First-principles data

orthorhombic Pt<sub>2</sub>YGe (Pnma, No. 62), (101) face | r2SCAN+rVV10 | surface energy: 1.57 J m-2
Ti5Sn4 (P63/mcm), (10-12) surface | r2SCAN meta-GGA | surface energy: 1.24 J m-2
tetragonal PtTi<sub>2</sub>ScN (I4/mcm, No. 140), (110) face | r2SCAN meta-GGA | surface energy: 2.31 J m-2
orthorhombic Mo<sub>4</sub>Y<sub>4</sub>O<sub>11</sub> (Pbam, No. 55), (120) face | r2SCAN+rVV10 (remark: may be polar) | surface energy: 2.21 J m-2
L10 CuNi, (001) face | r2SCAN meta-GGA | surface energy: 2.07 J m-2
triclinic CdAg<sub>2</sub>GeTeSe<sub>3</sub> (P1, No. 1), (101) face | r2SCAN+rVV10 | surface energy: 0.42 J m-2
tetragonal In<sub>2</sub>GeTe (I-42d, No. 122), (001) face | r2SCAN+rVV10 | surface energy: 0.70 J m-2
trigonal Cd<sub>2</sub>SrSb<sub>2</sub> (P-3m1, No. 164), (0001) face | r2SCAN+rVV10 | surface energy: 0.52 J m-2
tetragonal In<sub>7</sub>Ag<sub>16</sub>LuB<sub>8</sub>S<sub>32</sub> (I-4, No. 82), (101) face | r2SCAN meta-GGA | surface energy: 0.31 J m-2
hexagonal IrV<sub>2</sub>C (P6<sub>3</sub>/mmc, No. 194), (10-11) face | r2SCAN meta-GGA | surface energy: 2.75 J m-2
TlGaTe2 (I4/mcm), (110) surface | r2SCAN meta-GGA | surface energy: 0.16 J m-2
hexagonal PtLuP (P-6m2, No. 187), (0001) face | r2SCAN meta-GGA | surface energy: 1.69 J m-2